Calculated properties

transition-state theory on r2SCAN+rVV10 run on β-Si3N4(0001) with 6.0 NH2 and 6.0 NH per nm², reaction N-Ti(NH2)2(NMe2)* + NH3 → N-Ti(NH2)3* + HNMe2 (co-reactant's ligand exchange; following N-H* + Ti(NMe2)4 → N-Ti(NMe2)3* + HNMe2 and then N-Ti(NMe2)3* + NH3 → N-Ti(NH2)(NMe2)2* + HNMe2 and then N-Ti(NH2)(NMe2)2* + NH3 → N-Ti(NH2)2(NMe2)* + HNMe2; the grafted Ti is bonded to one NH of the surface), 1.50 nm² cell (remark: this method missed its lab check on barriers) finished: log10 of the rate constant of crossing the barrier in s⁻¹ (from the adsorbed state, 300 °C) = 5.6, log10 of the rate constant of crossing the barrier in s⁻¹ (from the adsorbed state, 400 °C) = 6.7
TASK run on Ca on Ga's site with added H near the interface of Al2O3 on GaN(0001), 3.3 Å inside GaN from interface 1, Al2O3/GaN on the (0001) Ga face (remark: one site in one model; shallow levels aren't counted; its depth differs with its charge) finished: stable charge across the gap of GaN = 0.00 e
DFT (r2SCAN) run on zinc-blende GaP in F-43m, O on P's site next to O on P's site, charge +2, atom: P with 4 Ga at 2.35 to 2.43 Å, 3.7 Å from the defect finished: Bader charge of P (ground state) = -0.80 e, change in the Bader charge of P (from the perfect crystal) = 0.00 e
ωB97M-V/SMD//B3LYP-D4 with 12 explicit outer waters run on C6H4O2²⁻ binding step [Ru(C6H4O2)2(H2O)2]⁻ + C6H4O2²⁻ ⇌ [Ru(C6H4O2)3]³⁻ + 2 H2O in water, ligand, in any protonation state: catecholate (remark: this method missed its lab check; the method's mean absolute error on like measurements is 2.5 log units) finished: log10 of the binding constant at 25 °C = 8.1, standard Gibbs energy of reaction at 25 °C = -46.0 kJ/mol
PBEsol ΔSCF on r2SCAN+rVV10 geometries run on hydroxylated m-HfO2(-111) slab with 2.3 singly coordinated and 2.3 bridge-bonded OH groups per nm² of surface, Ni atom (in C3NiO3; bonded to 3 C, and to O of the surface) of the adsorbed product of the step Ni(CO)4 → Ni(CO)3* + CO, surface coverage 0.76 nm⁻² (remark: not checked against measurements; the product may have lower forms; less sure for a transition metal in a compound) finished: core-level Ni 2p3/2 binding-energy shift (relative to Ni bonded to 4 C in gaseous Ni(CO)4) = -2.02 eV
PBEsol ΔSCF on r2SCAN+rVV10 geometries run on hydroxylated wurtzite ZnO(0001), with 5.6 bridging OH per nm², Si atom (in C3H9Si; bonded to 3 C, and to O of the surface) of reacted SiHMe3 (split into C3H9Si (on O) and H (on Zn)), coverage 0.92 per nm² (remark: not checked against measurements; the slab has an unscreened polarization field; other products may be lower) finished: core-level Si 2p3/2 binding-energy shift (relative to Si bonded to H and 3 C in gaseous SiHMe3) = -2.49 eV
optB86b-vdW on r2SCAN geometries run on OsAl in Pm-3m, Rh on Os's site, rich limits set by the pure elements or spontaneous vacancies, ignoring other compounds (remark: not checked against measurements) finished: solution energy (Os-rich, Rh from bulk Rh) = -1.38 eV, solution energy (Al-rich, Rh from bulk Rh) = -2.12 eV
LAK on r2SCAN geometries run on ZnSe (F-43m) with N on 3.12% of the Se sites (6.9×10²⁰ cm⁻³), periodic array of neutral dopants, at the undoped r2SCAN lattice, no spin-orbit coupling (remark: not checked against measurements) finished: Fermi level below the valence band edge (undoped host with as many holes in rigid bands) = 0.141 eV, density of states at the Fermi level (undoped host with as many holes in rigid bands) = 7.4e+21 per eV per cm³
r2SCAN+rVV10 run on clean GaAs(001)-c(4×4)α surface, reaction GaCl3(g) → GaCl2* + Cl* (dissociative adsorption; GaCl2 goes to the As atom and Cl to the Ga atom) at the two atoms of one dimer (bare Ga and bare As), central dimer of the block, 1.28 nm² surface cell finished: length of the new Ga-As bond in the product = 2.69 Å, length of the new Cl-Ga bond in the product = 2.17 Å
CCSD(T)//ωB97X-D3(BJ) run on gas-phase dissociative ionization e⁻ + Htriaz → triaz + H⁺ + 2 e⁻, parent molecule: 1,3-diisopropyltriazene, triaz: the neutral radical of the 1,3-diisopropyltriazenido ligand finished: thermochemical threshold energy at 0 K = 17.50 eV
hybrid DFT (HSE06) run on cubic Y2O3, point defect Sb_Y, most stable configuration of each charge state (remark: not checked against measurements) finished: relaxation volume (charge +2, Fermi level at the valence band top) = -8.9 Å³, relaxation volume (charge +2, Fermi level at the conduction band bottom) = 0.4 Å³, slope of the formation energy with tensile biaxial strain in the (001) plane (charge +2, Fermi level at the valence band top) = 84 meV/%, slope of the formation energy with tensile strain under uniaxial stress along [110] (charge +2, Fermi level at the valence band top, minimum over orientations) = 21 meV/%, slope of the formation energy with tensile strain under uniaxial stress along [110] (charge +2, Fermi level at the valence band top, maximum over orientations) = 47 meV/%
r2SCAN on HSE06 geometries run on 4H-SiC in P63mc, Cl on C's site next to vanadium (V, which isn't a vacancy) on Si's site, 4H polytype, charge -1, spin 3/2, on the hexagonal site of C and the hexagonal site of Si, about Cs symmetry, nucleus: Si with 4 C at 1.85 to 1.90 Å, 2.78 Å from the atom with the most spin, mean of 2 alike (remark: the isotropic part lacks core polarization) finished: isotropic ²⁹Si hyperfine coupling a = -8.08 MHz, axial ²⁹Si hyperfine coupling b (A∥ = a + 2b) = 0.80 MHz